First-principles data

At the PBEsol level, HfO₈Si₂Sn (space group #71) shows a mh* (harmonic average over directions) of 1.543 m_e.
According to PBE, KLaZr2O6 (space group Pmma) (+1.5% biaxial strain in the (001) plane, other dimensions held) (remark: doubtful) has a mh* (harmonic average over directions) of 2.446 m_e.
According to PBE+U, K₂O₆TaV (space group #38) (remark: doubtful) has a mh* (harmonic average over directions) of 1.553 m_e.
According to PBE, an ultrathin sheet of CdS₂Sn has a mh* (harmonic average over directions) of 0.654 m_e.
At the PBE+D3 level, O₂Si (space group #46) (biaxially strained by +0.5% in the (001) plane) (remark: doubtful) shows a mh* (harmonic average over directions) of 3.760 m_e.
According to r2SCAN, B₆N₅P (space group #38) (remark: doubtful) has a mh* (harmonic average over directions) of 0.396 m_e.
According to GLLB-SC, ordered Sn₀.₁Si₀.₄Ge₀.₅ (space group #82) (uniaxial [001] strain of -0.5%) has a mh* (harmonic average over directions) of 0.144 m_e.
According to PBE, LiAgTaNbO6 (space group R3) (on the lattice of NaLiTaNbO6) (remark: doubtful) has a mh* (harmonic average over directions) of 2.012 m_e.
According to PBE, Be2LaN2Cl (space group P-6m2) (remark: doubtful) has a mh* (harmonic average over directions) of 2.117 m_e.
According to PBEsol, O₅TaV (space group #11) (uniaxial [100] strain of -1%) has a mh* (harmonic average over directions) of 2.407 m_e, an energy difference ΔE with respect to the unstrained lattice of 1.211 meV/atom and a stress along the uniaxial loading direction (positive for tension) of -3.298 GPa.
According to PBE, cubic O₂Zr (space group #225) has a mh* (harmonic average over directions) of 0.708 m_e, a G_VRH of 116.3 GPa, an E_Hill of 300.2 GPa, a C11 of 529.9 GPa and a C12 of 92.82 GPa. Experimentally, it has a Young's modulus of 210 GPa (cubic), a C11 of 410 GPa (cubic, single crystal) and a C12 of 110 GPa (cubic, single crystal, Y2O3-stabilised, 4-20 wt% Y2O3). Experimentally, O2Zr (baddeleyite, P21/c) has a shear modulus of 97 GPa.
According to r2SCAN, AlLi₃SrTe₄ (space group #215) (biaxially strained by -2% in the (001) plane) has a mh* (harmonic average over directions) of 0.786 m_e.
At the PBE level, cotunnite F₂Sr shows a mh* (harmonic average over directions) of 2.268 m_e.
At the PBEsol level, orthorhombic perovskite BaO₃Pb (uniaxial [100] strain of -0.5%) (remark: doubtful: the gap is so narrow that the bands may be inverted) shows a mh* (harmonic average over directions) of 0.703 m_e.
According to GLLB-SC, 1T-HfS2 (space group P-3m1) has a mh* (harmonic average over directions) of 0.739 m_e.
At the PBEsol level, Ga₂N₃Sc (space group #44) (remark: doubtful) shows a mh* (harmonic average over directions) of 1.985 m_e.